The etch step *AlCl + HCl(g) → *AlCl-Cl + H (on 1 N), where Cl is shared with Al (HCl splitting its H-Cl bond; once the site has reacted with 1 HCl) on adsorbate-free AlN(101̄0) (0.93 nm² cell) was studied in r²SCAN+rVV10 (remark: the molecule first splits at other atoms; the saddle covers only a later part of the step; charges from the smooth valence density), where its Σq_Bader (gas-derived atoms, TS) equals -0.42 e. Within RPBE, Mn on the Al site at the CSL interface between Al-terminated θ-CuAl₂(001) and TiN(001) (one solute atom per 0.72 nm², matched at 1:4 surface cells, rotated by 0°, TiN strained by 0.3% and 0.3%) (remark: not checked against measurements; an idealized interface, with no sites tried inside the TiN) is found to have a ΔE_seg for the lowest-energy segregation site, bulk CuAl₂ substitutional reference (negative = attractive) of -0.24 eV. Within HSE06 hybrid DFT, Ir on Ga's site in wurtzite GaN [P63mc] (charge 0, spin 1, about Cs symmetry, nucleus: N with 3 Ga at 1.91 to 1.96 Å and 1 Ir at 2.04 Å, 2.04 Å from the atom with the most spin, mean of 2 alike) is found to have an a_iso(¹⁴N) of 7.96 MHz, a nitrogen-14 anisotropic hyperfine parameter (A∥ − a)/2 of 2.24 MHz, a ¹⁴N nuclear quadrupole coupling constant of 0.78 MHz, a η of 0.39, a net unpaired spin inside the atomic Voronoi polyhedron of 0.149 electrons and a PAW-sphere s spin population of the atom of 0.006 electrons. Within LAK ΔSCF on r²SCAN geometries, an O atom (neighbours Zn at 1.86 Å (which has 3 O), Ga at 1.90 Å (4 O), Ga at 1.90 Å (4 O); 3.92 Å from the defect) at an O vacancy (charge +2; the missing O was bonded to 2 Ga and 1 Zn; nearest metals Ga at 2.0 Å, Ga at 2.3 Å, Zn at 2.5 Å, Ga at 3.1 Å and Ga at 3.4 Å) in amorphous Ga-Zn-O with Ga:Zn = 2:1 (remark: not checked against measurements; a learned potential made the glass; includes a lasting rearrangement of the glass; without the cell's charged background, about 0.2 eV higher per unit of positive charge) is found to have an O 1s core-level binding energy shift relative to the O average in the defect-free film of 0.65 eV. Within r2SCAN meta-GGA, an interstitial carbon atom adjacent to substitutional aluminum (Cᵢ–Al_Si) in Si (net spin 0 μB at charge +1 and 1 μB at charge 0, in a metastable form at charge 0) (remark: it has rearranged away from the named sites; the same atoms are lower as another defect; such values missed their lab check) is found to have an emission FWHM at 0 K for electron capture in charge state +1 of 0.08 eV and a full width at half maximum of the emission band at 0 K for hole capture at charge 0 of 0.07 eV. A native oxygen interstitial adjacent to molybdenum replacing indium (Oᵢ–Mo_In) in bixbyite In₂O₃ (charge 0, C1 symmetry, local vibrational mode: the 2nd highest of 6) was studied in RPBE at r²SCAN's lattice (remark: its lab check passed, but had no case like this), where its harmonic vibrational wavenumber equals 702 cm-1. Within PBEsol ΔSCF on HSE06 geometries, a C atom (bonded to 4 Si at 1.81 to 1.98 Å; 2.8 Å from the defect's centre; 1.3 Å into the 4H-SiC from the interface at the Si face (0001) of 4H-SiC) at interstitial H (charge +1; 1.5 Å into the amorphous SiO2 from the interface at the Si face (0001) of 4H-SiC) in a stack of nitrided SiO₂ layer on the basal faces of 4H-SiC (remark: atoms' shifts narrowly missed their lab check; one small model of the interface; includes a wider rearrangement of the stack; atoms move off their sites) is found to have a C 1s core-level shift relative to the same atom in the defect-free structure of 2.22 eV, an initial-state term of ΔEB(C 1s) relative to the same atom in the defect-free model of 2.42 eV and a final-state contribution to the C 1s core-level shift relative to the same atom without the defect of -0.20 eV. An O atom (neighbours Zn at 1.89 Å (which has 3 O), Zn at 1.94 Å (4 O), Zn at 1.98 Å (4 O), Zn at 2.00 Å (4 O); 3.04 Å from the defect) at an O vacancy (charge +2; the missing O was bonded to 1 In and 3 Zn; nearest metals Zn at 2.4 Å, Zn at 2.5 Å, Zn at 2.7 Å, Zn at 3.1 Å and In at 3.1 Å) in amorphous In-Zn oxide (In:Zn = 1:5) was studied in HSE06 ΔSCF on r²SCAN geometries (remark: not checked against measurements; a learned potential made the glass; includes a lasting rearrangement of the glass; without the cell's charged background, about 0.2 eV higher per unit of positive charge), where its O 1s core-level binding energy shift relative to the O average in the defect-free film equals 0.50 eV. Within r²SCAN+rVV10//rev-vdW-DF2, a Si₂H₆ adsorbate on Si-terminated NbSi₂(101̄2) bearing 16.3 F atoms nm⁻² (1.53 nm² cell) (remark: the same calculation in rev-vdW-DF2 missed its lab check on clean surfaces; the surface itself rearranges; it may split as it lands; the layer has a lower arrangement that the search missed; may include a further rebuilding of the surface) is found to have a surface binding energy of the adsorbate, Eb (negative if bound) of -0.34 eV. Within RPBE on r²SCAN geometries, Cu migration by the vacancy mechanism in Au [Fm-3m] (on Au's site, paired with a vacancy of Au) (remark: not checked against measurements) is found to have an Em (3D) of 0.50 eV, an E_saddle,max (solute hops) − E_min (solute–vacancy pair) of 0.50 eV and a solute–vacancy binding energy (positive = attractive) of 0.01 eV. Within RPBE//rev-vdW-DF2, the reaction Al(iPr-amd)Cl2* → Al(iPr-amd)Cl* + Cl* on Al/Cu-terminated θ-CuAl2(101) (iPr-amd: N,N'-diisopropylacetamidinate) (remark: the reactant is unbound in this method, so this means little) is found to have a forward activation barrier from the adsorbed reactant of 0.10 eV. Within r²SCAN+rVV10, a ferroelectric Pca2_1 HfO₂(001) film sandwiched between Mo(110) electrodes under short-circuit conditions (8 cation planes thick, bcc Mo strained to fit the film, abrupt single-domain model, polarization counted from cubic fluorite, polarized from bottom to top, with one O moved from the film's outermost layer into the electrode at the top interface, one per 79 Å², neutral cell) (remark: not checked against measurements) is found to have a minimum vacancy–oxygen separation after structural relaxation of 1.84 angstrom, a minimum vacancy–molybdenum separation after structural relaxation of 2.02 angstrom, a minimum vacancy–hafnium separation after structural relaxation of 1.96 angstrom and a relaxed distance from the displaced O to its nearest Mo neighbor of 2.01 angstrom.